Computed values

scheelite-type sodium bismuth tungstate (space group No. 82) / r2SCAN+rVV10 / density: 7.75 g/cm³ / energy above competing phases: -13 meV/atom / cohesive energy: 5.80 eV/atom
rhombohedral TlYS2 (space group No. 166) / r²SCAN / density: 5.66 g/cm³ / energy above competing phases: -35 meV/atom / cohesive energy: 4.76 eV/atom
rhombohedral Mo4O9F3 (space group No. 146) / r²SCAN / density: 4.36 g/cm³ / energy above competing phases: 45 meV/atom / cohesive energy: 5.43 eV/atom / states at Fermi level: 0.34 per eV per atom
Sr4Ta3VO12 (space group P4/mnc) / r²SCAN / density: 7.35 g/cm³ / energy above competing phases: 29 meV/atom / cohesive energy: 6.68 eV/atom / states at Fermi level: 0.13 per eV per atom
monoclinic KNa2Pb3Mg3In3Se12 (space group No. 10) / r²SCAN / density: 5.74 g/cm³ / energy above competing phases: 43 meV/atom / cohesive energy: 3.27 eV/atom
CaCoIr3Sn2Sb10 (space group P1) / r²SCAN / density: 8.79 g/cm³ / energy above competing phases: 17 meV/atom / cohesive energy: 3.94 eV/atom
monoclinic Ti3CN2 (space group No. 12) / r²SCAN / density: 5.25 g/cm³ / energy above competing phases: -1 meV/atom / cohesive energy: 6.86 eV/atom / states at Fermi level: 0.33 per eV per atom
K4Ga13GeSb4P5 (space group I-4), no spin / r²SCAN / density: 4.61 g/cm³ / cohesive energy: 3.01 eV/atom
monoclinic OsSi2S2 (space group No. 14) / r²SCAN / density: 6.40 g/cm³ / energy above competing phases: 282 meV/atom / cohesive energy: 5.00 eV/atom
rhombohedral Cs8AuTl6In5 (space group No. 167) / r2SCAN+rVV10 / density: 5.96 g/cm³ / energy above competing phases: -6 meV/atom / cohesive energy: 2.15 eV/atom
Cu4AlSi (space group C2/m) / r²SCAN / density: 7.11 g/cm³ / energy above competing phases: 66 meV/atom / cohesive energy: 4.06 eV/atom / states at Fermi level: 0.30 per eV per atom
cubic Ti3GaN (space group No. 221) / r²SCAN / density: 5.51 g/cm³ / energy above competing phases: 111 meV/atom / cohesive energy: 5.40 eV/atom / states at Fermi level: 0.82 per eV per atom
monoclinic sodium lutetium fluoride (NaLuF4) (space group No. 12) / r²SCAN / density: 5.92 g/cm³ / cohesive energy: 5.41 eV/atom
Mg5SiAs2 (space group R-3m) / r²SCAN / density: 2.93 g/cm³ / energy above competing phases: 31 meV/atom / cohesive energy: 2.91 eV/atom
orthorhombic W2Be5B4 (space group No. 69) / GGA-PBEsol / density: 8.07 g/cm³ / energy above competing phases: 212 meV/atom / states at Fermi level: 0.32 per eV per atom
KNa3Mg2Si2S8 (space group P422) / r2SCAN+rVV10 / density: 2.33 g/cm³ / cohesive energy: 3.89 eV/atom
cubic ZnSc2S4 (space group No. 227) / r²SCAN / density: 3.26 g/cm³ / energy above competing phases: 3 meV/atom / cohesive energy: 4.90 eV/atom
Sc3FeC4 (space group Immm) / r²SCAN / density: 4.41 g/cm³ / energy above competing phases: -16 meV/atom / cohesive energy: 6.40 eV/atom / states at Fermi level: 0.37 per eV per atom
trigonal Tl2AgAl3Si3O12 (space group No. 143) / r²SCAN / density: 4.75 g/cm³ / energy above competing phases: 32 meV/atom / cohesive energy: 5.77 eV/atom
tetragonal K5Ba3O3 (space group No. 129) / r²SCAN / density: 2.09 g/cm³ / energy above competing phases: 59 meV/atom / cohesive energy: 3.16 eV/atom / states at Fermi level: 0.33 per eV per atom
tetragonal HgGa2GeAs4 (space group No. 121) / r2SCAN+rVV10 / density: 6.24 g/cm³ / cohesive energy: 3.09 eV/atom
SmHfZr4GeNbO16 (space group P2221) / r²SCAN / density: 6.69 g/cm³ / energy above competing phases: 38 meV/atom
ZrNbWO6(AsO4) (space group P2) / r2SCAN+rVV10 / density: 5.39 g/cm³ / energy above competing phases: 99 meV/atom / cohesive energy: 6.22 eV/atom
trigonal KLuMg6S8 (space group No. 164) / r²SCAN / density: 2.75 g/cm³ / energy above competing phases: 32 meV/atom / cohesive energy: 4.19 eV/atom